First-principles data

r2SCAN predicts that Mn on Si's site in TiSi2 (Fddd) (rich limits set by the pure elements or spontaneous vacancies, ignoring other compounds) (remark: not checked against measurements) has a heat of solution of bulk manganese at the Ti-rich limit of 0.46 eV and a heat of solution of bulk manganese at the Si-rich limit of 1.25 eV.